formula  symmetry  functional  shear elastic modulus [GPa]  E [GPa]
tetragonal GePd₅Sb  No. 123  r2SCAN  49  133